{"compound": "cubic europium(II) chloride", "method": "DFT-PBE", "largest spin moment on one atom [μB]": 6.835}
{"compound": "FeB-type titanium monoboride", "system": "(001) slab, d_slab = 9.0 Å", "method": "DFT (LDA)", "surface energy [J/m²]": 3.6}
{"compound": "GaInP2", "space_group": "P3m1", "system": "(11-20) slab, d_slab = 8.0 Å", "experiment": "bulk GaInP2 (phase not stated): band gap = 1.8 eV", "method": "HSE06@PBE", "computed band gap [eV]": 2.3}
{"compound": "MoNiP2", "space_group": "P6_3/mmc", "method": "PBE+rVV10L", "density of states within about 0.4 eV of the Fermi level [states/eV per atom]": 0.345}
{"compound": "AlBiTiScO6", "space_group": "R3", "method": "SevenNet-0 (machine-learned potential)", "formation energy [eV per atom]": -2.6}
{"compound": "Na3K2Cl5", "space_group": "I4/mmm", "system": "(100) slab, d_slab = 6.3 Å", "method": "DFT (r2SCAN)", "ionization energy [eV]": 6.1}
{"compound": "ZrHf3N4", "space_group": "Cm", "method": "vdW-DF-cx", "density of states within about 0.4 eV of the Fermi level [states/eV per atom]": 0.255}
{"compound": "Au4Th3", "space_group": "R-3", "system": "neutral interstitial gold (Au_i), 28-atom supercell, Au-rich conditions", "method": "DFT (r2SCAN)", "formation energy [eV]": 0.9}
{"compound": "CoMnVTi", "space_group": "P4mm", "system": "(110) slab, d_slab = 6.2 Å", "method": "DFT-PBE", "surface energy [J/m²]": 2.4}
{"compound": "GaAl3Sc2N6", "space_group": "Cm", "method": "DFT-PBEsol", "hole mass (harmonic mean over directions) [m_e]": 0.635, "energy of mixing from Sc5GaN6 and Al5GaN6 in the C2/m structure [meV/atom]": 85.52}
{"compound": "sodium tellurite", "space_group": "P-3", "experiment": "Na2TeO3 (P21/c): formation enthalpy = -1003 kJ/mol", "method": "DFT (LDA)", "remark": "doubtful: it includes the strain energy of another functional's geometry", "formation energy [eV per atom]": -1.7}
{"compound": "Sn2SeS", "space_group": "P4/mmm", "method": "hybrid DFT (HSE06)", "remark": "doubtful: it includes the strain energy of another functional's geometry", "energy of mixing from SnSe and SnS in the Fm-3m structure [meV/atom]": 14.64}